Crystal  Space group  Functional  Result
AgPuO(PO4)  C2/c  r²SCAN  m*h,∥c 1.9 m_0
Tl2MnBr3Cl  Immm  r2SCAN+U+rVV10  m*h,∥c 1.8 m_0; a-axis hole effective mass 4.2 m_0; hole effective mass along b 5.3 m_0
C₁₂H₂₀N₂O₅  #2  r2SCAN+rVV10  effective mass of holes at 27° to the a-axis 8.6 m_0; m*h (6° off [101]) 28 m_0
Ca₂MnTiO₆  #87  r2SCAN+U  effective mass of holes in the a–b plane 3.2 m_0; m*h,∥c 1.1 m_0
K₂LiAlBi₂  #72  r2SCAN+rVV10  a-axis hole effective mass 0.47 m_0; m*h,∥c 0.49 m_0; hole effective mass along b 36 m_0
CsNaHgS₂  #67  r2SCAN+rVV10  hole effective mass along b 0.99 m_0; m*h,∥c 1.7 m_0; a-axis hole effective mass 30 m_0
YMnCrO₅  #14  r2SCAN+U  m*h (18° off [101]) 2.6 m_0; hole effective mass along b 2.8 m_0; m*h (4° off [10−1]) 2.8 m_0
AgPdO2  C2/m  r²SCAN  hole effective mass along b 1.4 m_0; effective hole mass along a direction tilted 15° from the c axis 1.8 m_0; hole effective mass at 15 degrees from the direction perpendicular to the bc plane 4.0 m_0
K₂Th(AsO₄)₂  #14  r²SCAN  effective hole mass along a direction tilted 16° from the c axis 15 m_0; hole effective mass along b 18 m_0; hole effective mass at 16 degrees from the direction perpendicular to the bc plane 26 m_0
NaCuUS₃  #63  r²SCAN  m*h,∥c 3.9 m_0; a-axis hole effective mass 7.2 m_0; hole effective mass along b 42 m_0
YBS₃  #14  r²SCAN  effective hole mass along a direction tilted 4° from the c axis 0.85 m_0; hole effective mass along b 1.3 m_0; hole effective mass at 4 degrees from the direction perpendicular to the bc plane 12 m_0
BaZn₃In₂O₇  #186  r²SCAN  effective mass of holes in the a–b plane 1.9 m_0; m*h,∥c 44 m_0
KBrCl₃  #1  r2SCAN+rVV10  effective mass of holes at 3° to the a-axis 1.6 m_0; hole effective mass mh* at 7° from [010] 14 m_0; effective mass of holes along c* 33 m_0
Mg₂SiTe₄  #62  r2SCAN+rVV10  hole effective mass along b 0.47 m_0; a-axis hole effective mass 0.87 m_0; m*h,∥c 1.2 m_0
PbPdIrO₆  #163  r²SCAN  effective mass of holes in the a–b plane 1.1 m_0; m*h,∥c 0.23 m_0
C₈H₁₄N₄OS  #2  r2SCAN+rVV10  effective mass of holes at 3° to the a-axis 4.9 m_0; effective hole mass at 16 degrees from the direction perpendicular to the a–c plane 24 m_0
C₁₂H₉AuCl₃N₃  #2  r2SCAN+rVV10  m*h (4° off [11−1]) 6.1 m_0; m*h (8° off [111]) 9.3 m_0
AuAlS₂  #15  r2SCAN+rVV10  effective hole mass along a direction tilted 12° from the c axis 0.73 m_0; hole effective mass at 12 degrees from the direction perpendicular to the bc plane 1.1 m_0; hole effective mass along b 1.5 m_0
weberite Na₂MgInF₇  -  r²SCAN  a-axis hole effective mass 8.4 m_0; m*h,∥c 15 m_0; hole effective mass along b 34 m_0
CH₇NO  #61  r2SCAN+rVV10  a-axis hole effective mass 4.2 m_0; hole effective mass along b 10 m_0; m*h,∥c 13 m_0
Ra3Mn2O8  R-3m  r2SCAN+U  effective mass of holes in the a–b plane 7.2 m_0; m*h,∥c 14 m_0
NaY(CN₂)₂  #60  r²SCAN  a-axis hole effective mass 2.1 m_0; hole effective mass along b 2.4 m_0; m*h,∥c 2.8 m_0
Sr₆Ni₅O₁₅  #155  r2SCAN+U  effective mass of holes in the a–b plane 48 m_0; m*h,∥c 10 m_0
Rb₃ZrF₇  #8  r²SCAN  hole effective mass along b 24 m_0; effective mass of holes at 9° to the a-axis 24 m_0